First-principles data

trigonal GdErO2Se [No. 156] by r2SCAN -> total magnetic moment without the Er 4f contribution 0.00 μB per formula unit